Calculated properties

Compound & Symmetry & Method & Result \\
\hline
Hf4Zr7TaN12 & C2/m & r²SCAN & shear modulus 161 GPa; Young's modulus 405 GPa \\
rhombohedral La$_{2}$C & R$\bar{3}$m, No. 166 & r2SCAN+rVV10 & volume 27.6 Å³ per atom \\
monoclinic BaHf$_{20}$Se$_{12}$ & P2/m, No. 10 & r²SCAN & calculated band gap 0.00 eV \\
rhombohedral SrCaBN$_{2}$I & R3m, No. 160 & r²SCAN & density 3.73 g/cm³; cohesive energy 4.96 eV/atom \\